When the reaction [CH3O3S]* + HfCp(NMe2)3 → NMe2* + [CH3O3S]Hf(C5H5)(NMe2)2 (HfCp(NMe2)3 = (cyclopentadienyl)tris(dimethylamido)hafnium) at a full inhibitor layer of methanesulfonic acid (bound by MeSO3H + NH2* → CH3SO3* + NH3; 3.4 per nm²), less one molecule per cell, on a-Si3N4 surface bearing 4.3 NH2 groups and 4.3 NH groups per nm² (slab cell with a surface area of 1.16 nm²) is calculated with r2SCAN+rVV10 (remark: an unconfirmed saddle; one patch of a glass that a learned potential made; the slab has a lower form), the transition-state Hf–O distance (reacting atoms) is 3.91 angstrom, the transition-state N–Si distance (reacting atoms) is 2.43 angstrom, the transition-state Hf–N distance (reacting atoms) is 2.41 angstrom and the transition-state O–Si distance (reacting atoms) is 1.74 angstrom. When the reaction [C2H3O2]* + Hf(MeCp)2Me2 → Me* + [C2H3O2]Hf(MeCp)2Me* (Hf(MeCp)2Me2 = dimethylbis(methylcyclopentadienyl)hafnium) at a full inhibitor layer of acetic acid (bound by AcOH + OH* → C2H3O2* + H2O; 6.7 per nm²), less one molecule per cell, on amorphous HfO2 with 6.7 OH/nm² (slab cell with a surface area of 1.19 nm²) is calculated with r2SCAN+rVV10 (remark: one patch of a glass that a learned potential made), the transition-state Hf–O distance (reacting atoms) is 2.30 angstrom, the shorter reacting C–Hf bond distance at the saddle point is 2.55 angstrom and the reacting C-Hf distance at the transition state (longer of two) is 2.68 angstrom. We ran r2SCAN+rVV10 on the reaction [C2H3O2]* + HfCpCl3 → Cl* + [C2H3O2]Hf(C5H5)Cl2 (HfCpCl3 = trichloro(cyclopentadienyl)hafnium) at a full inhibitor layer of acetic acid (bound by AcOH + OH* → C2H3O2* + H2O; 3.4 per nm²) on amorphous SiO2 with 4.1 OH per nm² (1.45 nm² cell) (remark: an unconfirmed saddle; one patch of a glass that a learned potential made; the slab has a lower form) and found that its transition-state Hf–O distance (reacting atoms) is 2.62 angstrom, its transition-state Cl–Si distance (reacting atoms) is 2.56 angstrom, its transition-state Hf–Cl distance (reacting atoms) is 2.54 angstrom and its transition-state O–Si distance (reacting atoms) is 1.81 angstrom.